crystal	symmetry	system	method	remark	result
CdLa₂MnO₆	R3̄, #148	-	mBEEF	-	largest spin moment on one atom 2.800 μB
Au3NbSe3Te	R3m	-	PET-OMat-S+D3(BJ) (machine-learned potential)	without LO-TO splitting	highest zone-center phonon 257 cm-1
C₇H₃ClN₂O₂	P1̄, #2	pressure: 1.5 GPa	G0W0+BSE	-	binding energy of the lowest direct exciton 2.903 eV; energy of the lowest bright exciton 4.388 eV; refractive index at 589 nm with excitons 1.799
Cs₂AuBi	Cmcm, #63	under biaxial strain of -1.5% in the (100) plane	DFT-PBEsol	-	hole mass (harmonic mean over directions) 1.153 m_e; energy relative to the unstrained cell 1.928 meV/atom; mean in-plane stress, positive in tension -0.480 GPa